Simulation summary

MACE-MPA-0 (machine-learned potential) gives FeCo$_4$ (I4/m) an atomic volume of 11.2 Å³/atom.

vdW-DF-C09 predicts that TaTi (P-6m2) (3 + 3 superlattice) has an atomic volume of 17.5 Å³/atom.

PET-MAD-S 1.6 (machine-learned potential) predicts that PbZnSbF (P4/nmm) has an atomic volume of 21.7 Å³/atom.

DFT (r2SCAN) predicts that D022 niobium trialuminide has an atomic volume of 15.8 Å³/atom.